First-principles data

clean Si(001)-2×1, band of the skeletal bend at C bonded to four Si (mixed with the motion of the slab's own bonds; one mode per cell) at the reacting site after the step Si2H6(g) → Si2H5* + H* (at the two atoms of one dimer (bare Si and bare C)), 2.4 nm² cell / rev-vdW-DF2 (remark: not checked against measurements; the product may have lower forms) / integrated IR absorption intensity per cell, polarised along the surface normal 0.1 km/mol